Simulation summary

Compound; Theory; Adatom–Ni bond length (shortest) at the most stable site [Å]; Perpendicular height over the clean surface's highest atom, in the most favorable site [Å]; Bader charge q in the most favorable site [e]; abs(ms) of the adatom from Hirshfeld partitioning, lowest-energy adsorption site [Bohr magnetons]
individual Ir atom on an uncovered NiAl(110) substrate; r²SCAN+rVV10; 2.34; 1.42; -1.39; 0.70